DFT results

crystal  space group  system  method  remark  result
Mo2Hg2O7  P-1, No. 2  K_Hg defect (site 2 of 2), 1 in 8  DD-r2SCANH  -  computed gap between the highest occupied and lowest unoccupied levels 1.818 eV; net spin magnetic moment per cell 1 Bohr magnetons; largest on-site spin moment 0.414 Bohr magnetons
ScGeSe3  Cmc2_1, No. 36  -  LDA  doubtful: it includes the strain energy of another functional's geometry  formation energy per atom -0.91 eV/atom
Cu2ZrCa  P4/mmm, No. 123  neutral Cu_Zr defect, 32-atom cell, from the pure elements  PET-MAD-S 1.6 (machine-learned potential)  -  formation energy 1.09 eV
BaCuGa2  Cmcm  (001) surface, 10.6 Å film  PBEsol  -  density of electronic states g(E) within roughly 0.2 eV on either side of the Fermi level 0.592 states/eV per atom
Sn2Cu2InYS6  C2, No. 5  -  optB88-vdW  -  volume 21.4 Å^3/atom
WNbHf2C4 (010)  C2/m, No. 12  4.7 Å film  r2SCAN  -  average nearest-neighbor distance ⟨d_NN⟩ 2.153 Å; film thickness (nucleus to nucleus) 3.283 Å; shortest interatomic distance d_min 2.061 Å
zircon-type scandium orthovanadate  -  Nb_Sc defect, 1 in 6  r2SCAN  -  lattice parameter along the a axis 6.754 Å; c-axis lattice parameter 6.125 Å; mean dopant–neighbour distance over the 8 closest atoms 2.158 Å; atomic volume change ΔΩ/Ω_0 -0.658 %
A15 Nb3Si  Pm-3n, No. 223  vanadium-for-Nb substitution, 1 in 24  HSE06  -  density of electronic states g(E) within roughly 0.4 eV on either side of the Fermi level 0.871 states/eV per atom
Nb2Ta5C7  R-3m, No. 166  Cl_C defect (site 3 of 4), 14.3% Cl  r2SCAN  -  density of electronic states g(E) within roughly 0.4 eV on either side of the Fermi level 0.303 states/eV per atom
RbSnCl3 (rubidium trichlorostannate)  Amm2, No. 38  -  HSE06  -  CBM effective mass 0.42 m_e
ScMn3S4  Pm-3m  -  PBEsol  not the ground state  bulk modulus B_0 71 GPa
Fe2ZrSr3O9  P-3m1, No. 164  neutral v_Fe defect, 45-atom cell, from the pure elements  r2SCAN  -  formation energy 7.15 eV
AuRh2Y2 (101)  P4/mbm, No. 127  10.1 Å film  HSE06  -  density of electronic states g(E) within roughly 0.2 eV on either side of the Fermi level 0.338 states/eV per atom
Al2In3P3Sb2 (010)  Cm, No. 8  4.2 Å film  PET-MAD-S 1.6 (machine-learned potential)  -  specific surface energy 0.51 J/m2
Co4Pt5Cu  P4/mmm  -  EAM (force field)  -  c44 94.20 GPa; ν_VRH 0.371
SnIn2ZnP4  I-42m, No. 121  Ti_In defect, 1 in 8  HSE06  doubtful  computed largest E_g near the Fermi energy 1.453 eV